HSE06 + SOC gives free carriers (electrons) in PbTe₂ [Pa3̄, No. 205] a maximum S²σ/τ at 300 K of 22 ×10¹⁰ W/(m K² s), a maximum S²σ/τ at 600 K of 35 ×10¹⁰ W/(m K² s) and a maximum S²σ/τ at 900 K of 40 ×10¹⁰ W/(m K² s).
r2SCAN+rVV10 gives SrAl₂Te₄ [P4/nbm, No. 125] a calculated band-gap energy of 1.85 eV.